Computed values

DFT (r2SCAN) run on Ag_Ni substitution at the Σ3 (111)[1-10] STGB in CsCl-type NiAl, 1.76 solute atoms per nm² (remark: not checked against measurements) finished: lowest segregation energy relative to the same kind of site in bulk NiAl (negative if bound) = -0.32 eV